Formula  Space group  Method  Result
Y3InCu4O8  R-3m  PET-OMAD-S (machine-learned potential)  bulk modulus K 124 GPa
Zr2Mo3Ir  R-3m  DFT (r2SCAN)  average volume per atom 18 Å³ per atom
AlPOSe3  P1  hybrid DFT (HSE06)  theoretical E_g 3.0 eV
CaTi2N3  Immm  hybrid DFT (HSE06)  formation energy -1.6 eV atom⁻¹